According to ωB97M-V/SMD//B3LYP-D4, the first transition state (TS1) for OH⁻ attack on GaCl₂(H₂O)-SbH₂ (a cluster representing GaSb) leading to Ga–Sb bond rupture in water (3 further explicit waters, etchant at 1 mol/L, hydrolysis; at this point: Ga-O forms and Ga-Sb breaks) has a Ga-Sb Wiberg bond order (bond to the leaving group) of 0.28, an intrinsic atomic orbital charge on the central Ga of 0.97 e, an intrinsic atomic orbital charge on the leaving Sb of -0.44 e and a Ga-O Wiberg bond order (forming bond) of 0.43.